First-principles data

## rhombohedral ZnIn4Sb4S in No. 160
r2SCAN meta-GGA results
enthalpy of formation: -0.28 eV/atom